Calculated properties

crystal; space group; method; remark; theoretical band gap E_g [eV]
P1 Pd1 Pr1; P6_3/mmc, No. 194; HSE; 4f levels left out; 0.00
Ca2 Cu1 Ni3 Sb4; P-4m2, No. 115; r²SCAN; -; 0.00